Calculated properties

At the PET-OMAD-S (machine-learned potential) level, CaHgP [P-62m, No. 189] shows a formation energy of -0.62 eV/atom.
According to r²SCAN+D3(BJ), a sheet of Ge3Si3P4As2 [Cm] (1 layer) has a calculated minimum vertical band gap of 2.105 eV.